## In2Ga2As3Sb (P1, triclinic), neutral As monovacancy (V_{As}) (site 3 of 3), 32-site supercell, all Δμ = 0 relative to the elemental phases
r2SCAN meta-GGA results
remark: doubtful: it includes the strain energy of another functional's geometry
formation energy E_f: 2.73 eV